{"formula": "CaLaPTe(112̄0) surface", "sg": "R3m, #160", "case": "film 19.5 angstroms in thickness", "xc": "DFT-r2SCAN", "theoretical smallest direct gap [eV]": 1.011}
{"formula": "LaPO₄", "sg": "P6₂22, #180", "case": "Ge_{P}, 1 in every 6 substituted", "xc": "DD-r2SCANH", "remark": "doubtful: the run may have ended in a false, metastable or unconverged electronic or spin state", "theoretical widest gap near the Fermi level [eV]": 6.909, "theoretical gap between filled and empty levels [eV]": 0.000, "experiment": "undoped LaPO4 (P21/c): band gap 8.7 eV"}
{"formula": "FeNi2", "sg": "P-62m", "case": "(10-10) surface, 17.6 Å film", "xc": "DFT-r2SCAN", "remark": "doubtful: it includes the strain energy of another functional's geometry", "surface energy [J/m²]": 2.24}
{"formula": "Pt₁₂GaSn₃", "sg": "P4/mmm, #123", "case": "neutral Sn_{Pt} (site 2 of 5), 32-atom simulation cell, with respect to the elemental phases", "xc": "MACE-MPA-0 (machine-learned potential)", "formation energy [eV]": 1.68}
{"formula": "BaPdSi3", "sg": "I4mm", "case": "Bi substituting for Si (5-fold site), 1 in 15", "xc": "DFT-r2SCAN", "lattice constant a [Å]": 4.480, "lattice constant c [Å]": 10.29, "mean distance from the doped site to its 5 nearest neighbours [Å]": 2.903, "change in volume per atom [%]": 3.518}
{"formula": "RuIr₂NiAl₄", "sg": "P4mm, #99", "xc": "optB86b-vdW", "remark": "doubtful: it includes the strain energy of another functional's geometry", "formation energy [eV per atom]": -0.83}
{"formula": "NiCu₂In", "sg": "P4/mmm, #123", "case": "Sn_{In}, 1 in every 8 substituted", "xc": "DFT (LDA)", "density of states within about 0.4 eV of the Fermi level [states/eV per atom]": 0.454}
{"formula": "CdZn2Te3", "sg": "Imm2", "case": "(010) surface, 19.7 Å film", "xc": "DFT-HSE06", "ionization potential [eV]": 5.71}
{"formula": "Rb3O4F", "sg": "I4/mmm", "xc": "OFR2", "theoretical band gap [eV]": 0.00}
{"formula": "LaW₈C₉", "sg": "R3m, #160", "case": "well-separated dopants", "xc": "BEEF-vdW", "density of states within about 0.4 eV of the Fermi level [states/eV per atom]": 0.371}
{"formula": "ThPt₂", "sg": "I4/mmm, #139", "xc": "DFT-PBEsol", "volume [Å³ per atom]": 20.5}
{"formula": "Sn₃Si₆C(010) surface", "sg": "Imm2, #44", "case": "film 5.9 angstroms in thickness", "xc": "DFT-PBEsol", "density of states within about 0.2 eV of the Fermi level [states/eV per atom]": 0.350}
{"formula": "La2Ni4AlP3", "sg": "P-4m2", "case": "neutral Al-on-P antisite (4-fold site), 30-atom cell, from the pure elements", "xc": "PET-OMAD-S (machine-learned potential)", "formation energy [eV]": 0.92}
{"formula": "CdGaSbTe", "sg": "R3m", "xc": "r2SCAN+D3(BJ)", "remark": "doubtful: it includes the strain energy of another functional's geometry", "formation energy [eV per atom]": -0.32}
{"formula": "Ba₃Y₄O₉", "sg": "R3, #146", "case": "La_{Ba} (site 3 of 3), x_La = 11.1%", "xc": "r2SCAN+D3(BJ)", "net spin moment of the cell [μB]": 1, "largest spin moment on one atom [μB]": 0.072}
{"formula": "Hf₂SnSSe₅", "sg": "P3m1, #156", "case": "Al_{Sn}, 1 in every 4 substituted", "xc": "r2SCAN+D3(BJ)", "remark": "doubtful: the moment doesn't fit the electron count, so bands are partly filled on this k-mesh", "net spin moment of the cell [μB]": 0.785, "largest spin moment on one atom [μB]": 0.101}